Calculated properties

formula	symmetry	case	functional	remark	result	measured
Ge4 Li1 Y1 Zn4	P4mm	-	SevenNet-0 (machine-learned potential)	without LO-TO splitting	highest Γ-point phonon frequency 252 1/cm	-
ordered Ge$_{0.75}$Si$_{0.25}$	P$\bar{4}$m2	(100) plane strained biaxially by -3%, remaining dimensions unchanged	PET-MAD-S 1.6 (machine-learned potential)	-	softest optical mode frequency at q = 0 (negative if unstable) 86.15 1/cm	-
SnSi3	P-4m2	-	GFN1-xTB (tight binding)	-	volume per atom 24.1 Å³ per atom	-
Al1 Ga2 P3	I$\bar{4}$m2	-	DFT (PBE)	-	theoretical energy band gap 1.71 eV	-
Hf1 N6 Ti3 Zr2	Cm	-	MACE-MPA-0 (machine-learned potential)	-	bulk modulus 254 GPa	-
TiV2NbO8	Cmmm	-	DFT (PBEsol)	-	DOS within ~0.4 eV of E$_{F}$ 0.447 states/eV per atom; spin polarization near the Fermi level 84.68 %	-
rock salt CaS	Fm$\bar{3}$m	under an applied pressure of 0.5 GPa	r2SCAN+D4	-	theoretical energy band gap 2.76 eV	CaS (Fm-3m) at ambient pressure: band gap = 4.41 eV
MgCdSn2O6	R3	+1% uniaxial strain along [1-100]	DFT (PBEsol)	-	mean ε$_{trans}$ -0.333 %	-
Pb2MgS2Se	P-3m1	-	r2SCAN+rVV10	-	theoretical energy band gap 0.52 eV	-
C15 ZrMn$_{2}$	-	-	DFT (PBEsol)	-	DOS within ~0.2 eV of E$_{F}$ 1.107 states/eV per atom; spin polarization near the Fermi level 40.00 %; largest single-site spin moment (m$_{max}$) 0.829 μB	-
Mo1 Se2	-	2D sheet, uniaxial ΔL/L$_{0}$ = -1.2% along the in-plane direction orthogonal to a shortest lattice vector	DFT (PBE)	-	electron affinity 3.79 eV	-
Cd2SeTe	C222	P-4m2 order	bond-order (force field)	-	configurational energy (C222 ordering taken as zero) 2.940 meV/atom	-
Mo2 N3 Ti1	P$\bar{6}$m2	-	DFT (PBE)	-	ρ 7.825 g/cm^3; mean NN distance 2.160 Å; unit cell dimension a 2.873 Å; lattice constant c 16.73 Å	-
Co2 Cu1 Ni1	I4/mmm	-	SCAN	-	formation energy 0.08 eV/atom	-
SnGe3Si12	Cm	-	DFT (PBEsol)	-	volume per atom 21.3 Å³ per atom	-
Nb1 Se1 Te1	P6$_{3}$mc	-	vdW-DF-cx	-	theoretical energy band gap 0.00 eV	-
B1 In1 N2	P$\bar{4}$m2	-	GW (G0W0@PBEsol)	-	theoretical energy band gap 1.38 eV	-
S2 Sn1	-	2D sheet, +1.5% in-plane biaxial strain	HSE06@PBE	-	theoretical energy band gap 2.46 eV	-
Cd1 Mg3 O6 Zn2	Cm	biaxial ε$_{∥}$ = -1%, (001) plane	DFT (PBEsol)	-	volume per atom 12.5 Å³ per atom	-
ordered Ge$_{0.375}$Si$_{0.625}$	Cm	biaxial ε$_{∥}$ = -1.5%, (100) plane	r2SCAN meta-GGA	-	theoretical minimum direct band gap 0.791 eV	-
Cr1 Mo2 N3	R32	-	DFT (PBEsol)	-	ρ 8.587 g/cm^3; mean NN distance 2.069 Å; unit cell dimension a 4.829 Å; lattice constant c 16.42 Å	-
Ba1 Cl2 O2 Zr1	P4mm	-	DFT (PBEsol)	doubtful	hole effective mass (harmonic mean over directions) 1.484 m_0	-
IrPt3Si4	Pm	-	DFT (PBE)	-	average distance from the Pt site to its 10 nearest neighbors 2.686 Å	-
1T-SnSe$_{2}$	-	biaxial ε$_{∥}$ = +1%, (0001) plane	PBEsol+D3(BJ)	-	softest optical mode frequency at q = 0 (negative if unstable) 136.1 1/cm	-